Simulation summary

crystal, symmetry, case, functional, remark, result
orthorhombic Ba₂MnTe₃(001), "Pnma, orthorhombic", -, DFT-r2SCAN, -, surface energy 0.4 J/m^2
monoclinic SbAs₃Te₆, "Cm, monoclinic", -, r2SCAN+rVV10, -, volumetric mass density 6.05 g cm⁻³; energy relative to the most stable decomposition products 12 meV/atom; cohesive energy of the solid 2.71 eV atom⁻¹
orthorhombic PrPt, "Cmcm, orthorhombic", -, "Meep, on r2SCAN", -, dense-line contrast of the mask 94.5 %; best focus (BF) difference between two pitches on the photomask 9.1 nm
orthorhombic Ru₂SiB₂, "Cmmm, orthorhombic", -, DFT-r2SCAN, -, volumetric mass density 8.17 g cm⁻³; energy relative to the most stable decomposition products 374 meV/atom; cohesive energy of the solid 6.01 eV atom⁻¹; electronic density of states at the Fermi level N(E_F) 0.36 per eV per atom
trigonal Sm₃Mg₂In, "P-3m1, trigonal", -, DFT-r2SCAN, -, "ρ_el-ph (T = 300 K, lowest-resistivity direction) 144.28 μΩ·cm"
irarsite (IrAsS), "P2₁3, cubic", -, r2SCAN+rVV10, -, rigidity modulus 125 GPa; Young's modulus 307 GPa
tetragonal LaAuSb₂, "P4/nmm, tetragonal", -, r2SCAN with spin-orbit coupling, -, "E_inv (r2SCAN, negative for inverted bands) -1.94 eV"
monoclinic Ti₅Mo₃, "C2/m, monoclinic", -, DFT-r2SCAN, the magnetic order is undecided, net magnetic moment μ 0.0 Bohr magnetons per atom
Tm2Hg, Pnma, (111) surface, r2SCAN+rVV10, -, surface energy 1.6 J/m^2
hexagonal BaZn(CO₃)F₂, "P6₃/m, hexagonal", -, "derived from AMSET without the carriers' screening of phonons (r2SCAN's bands fitted to HSE06's, with spin-orbit coupling), and from the phonons' Boltzmann equation (r2SCAN)", -, "dimensionless figure of merit at 900 K, optimised over electron concentration, with the phonon thermal conductivity scaled from 300 K 0.144"
zircon-type LuVO₄, -, -, DFT-HSE06, -, maximum directional lattice thermal conductivity κ_lat at T = 300 K (BTE with HSE06 force constants) 7.39 W/mK
cubic Mo₃Fe₃C, "Fd-3m, cubic", -, "Meep, on r2SCAN", -, dense-line contrast of the mask 93.2 %; best focus (BF) difference between two pitches on the photomask 9.5 nm